{"formula": "Q³ α-cristobalite SiO2(101) surface (4.9 SiOH nm⁻²)", "case": "band of the Si-O stretch of O bonded to Hf and Si (mixed with the Hf-O stretch of O bonded to Hf and Si; one mode per cell) at the reacting site after the step O-HfCl3* + tBuOH → O-HfCl2(OtBu)* + HCl (earlier: HfCl4 binds at O-H and loses Cl as HCl), 1.6 nm² supercell", "xc": "r²SCAN+rVV10", "remark": "not checked against measurements; the product may have lower forms", "IR band intensity per simulation cell (electric field along the surface normal) [km/mol]": 150}
{"formula": "hydroxylated α-Al2O3(0001), with 15.3 bridging OH per nm²", "case": "band of the symmetric Si-C stretch of CH3 bonded to Si (one mode per cell) at the reacting site before the step O-SiMe3* + AlMe3 → O-AlMe2* + SiMe4 (earlier: SiMe3(NMe2) binds at O-H and loses NMe2 as HNMe2), 1.4 nm² cell", "xc": "r²SCAN+rVV10", "remark": "not checked against measurements", "IR band intensity per simulation cell (electric field along the surface normal) [km/mol]": 9.9}
{"formula": "clean (0001) surface of the β polymorph of Si3N4", "case": "band of the antisymmetric N-C stretch of CH3 bonded to N (mixed with the rock of CH3 bonded to N; one mode per cell) at the reacting site after the step SiMe3(NMe2) → SiMe3* + NMe2*, 1.5 nm² supercell", "xc": "PBEsol", "remark": "not checked against measurements; the product may have lower forms", "IR band intensity per simulation cell (electric field along the surface normal) [km/mol]": 0.1}
{"formula": "(111)-oriented silicon with hydrogen surface termination outside the reaction site", "case": "band of the scissor of SiH2 bonded to Cl and Si (one mode per cell) at the reacting site after the step SiH2Cl2(g) → SiH2Cl* + Cl* (at two neighbouring top atoms (bare Si and bare Si)), 1.2 nm² supercell", "xc": "rev-vdW-DF2", "remark": "not checked against measurements; the product may have lower forms", "IR band intensity per simulation cell (electric field along the surface normal) [km/mol]": 12}
{"formula": "Ru(0001), with a quarter layer of O in hcp hollows (2×2)", "case": "band of the antisymmetric deformation of CH3 bonded to Ru (2 modes per cell) at the reacting site after the step Pt(MeCp)Me3 → Pt(MeCp)Me2* + Me*, 1.0 nm² cell", "xc": "PBEsol", "remark": "not checked against measurements; the product may have lower forms", "IR band intensity per simulation cell (electric field along the surface normal) [km/mol]": 0.0}
{"formula": "AlN(10-10), with one OH on each top Al and one H on each top N", "case": "band of the O-H stretch of weakly hydrogen-bonded OH bonded to Al (one mode per cell) at the reacting site after the step O-H* + MoO2Cl2 → O-MoO2Cl* + HCl, 0.9 nm² cell", "xc": "rev-vdW-DF2", "remark": "not checked against measurements; the product may have lower forms", "IR band intensity per simulation cell (electric field along the surface normal) [km/mol]": 16}
{"formula": "Si0.5Ge0.5(100), with OH on each dimer's Si and H on its Ge, on alternate sides of the row", "case": "band of the umbrella of CH3 bonded to N (6 modes per cell) at the reacting site after the step O-H* + Hf(NMe2)4 → O-Hf(NMe2)3* + HNMe2, 1.2 nm² supercell", "xc": "PBEsol", "remark": "not checked against measurements; one random arrangement of the alloy; the product may have lower forms; rough, from few k-points", "IR band intensity per simulation cell (sum over both field directions parallel to the surface) [km/mol]": 32}
{"formula": "pristine Mo(110) slab", "case": "band of the C-H stretch of CH3 bonded to N (the higher in wavenumber of 2 such; 2 modes per cell) at the reacting site before the step NMe2* + H* → HNMe2 (earlier: HNMe2 dissociates at a bond to H), 1.1 nm² supercell", "xc": "r²SCAN+rVV10", "remark": "not checked against measurements", "IR band intensity per simulation cell (electric field along the surface normal) [km/mol]": 66}
{"formula": "hydroxylated m-HfO2(-111) (2.3 terminal OH and 2.3 μ-OH per nm²)", "case": "band of the antisymmetric Mo-Cl stretch of Cl bonded to Hf and Mo (one mode per cell) at the reacting site after the step O-H* + MoOCl4 → O-MoOCl3* + HCl, 1.3 nm² supercell", "xc": "PBEsol", "remark": "not checked against measurements; other bonds also changed, which the equation doesn't show; the product may have lower forms; less sure, as it couples to atoms that were held; rough, from few k-points", "IR band intensity per simulation cell (sum over both field directions parallel to the surface) [km/mol]": 140}
{"formula": "Ge(100)-(2×1), with one SH and one H on each dimer, and every SH on the same side of the row", "case": "band of the Ge-H stretch of GeH bonded to three Ge (one mode per cell) at the reacting site before the step S-H* + MoO2Cl2 → S-MoO2Cl* + HCl, 1.3 nm² cell", "xc": "PBEsol", "remark": "not checked against measurements", "IR band intensity per simulation cell (electric field along the surface normal) [km/mol]": 10}
{"formula": "InGaZnO4 (amorphous, surface OH: 6.9 nm⁻²)", "case": "band of the antisymmetric W-F stretch of F bonded to W (one mode per cell) at the reacting site before the step O-H* + O-WF5* → (O)2WF4* + HF (earlier: WF6 binds at O-H and loses F as HF), 1.2 nm² supercell", "xc": "PBEsol", "remark": "not checked against measurements; one small patch, and a learned potential made the glass", "IR band intensity per simulation cell (electric field along the surface normal) [km/mol]": 5.3}
{"formula": "pristine Rh(111) slab", "case": "band of the antisymmetric Ti-Cl stretch of Cl bonded to Rh and Ti (one mode per cell) at the reacting site after the step TiCl3* → TiCl2* + Cl* (earlier: TiCl4 dissociates at its bond to Cl), 1.0 nm² supercell", "xc": "r²SCAN+rVV10", "remark": "not checked against measurements; the product may have lower forms", "IR band intensity per simulation cell (electric field along the surface normal) [km/mol]": 0.0}
{"formula": "pristine Ir(111) slab", "case": "band of the Si-H stretch of SiH bonded to three Ir (one mode per cell) at the reacting site after the step SiH2Cl* → SiH2* + Cl* (earlier: SiH2Cl2 dissociates at its bond to Cl), 1.0 nm² supercell", "xc": "rev-vdW-DF2", "remark": "not checked against measurements; one H had left the Si atom beforehand, which the equation doesn't show; the product may have lower forms", "IR band intensity per simulation cell (electric field along the surface normal) [km/mol]": 23}
{"formula": "bare Cu(110)", "case": "band of the antisymmetric C-H stretch of CH3 bonded to Si (6 modes per cell) at the reacting site after the step SiMe3(NMe2) → SiMe3* + NMe2*, 1.1 nm² cell", "xc": "rev-vdW-DF2", "remark": "not checked against measurements; the product may have lower forms", "IR band intensity per simulation cell (electric field along the surface normal) [km/mol]": 16}